We ran r²SCAN+rVV10 on the (110) surface of Co3CuAl4 (P4/mmm) (10.0 Å film) and found that its surface energy per unit area is 2.4 J/m².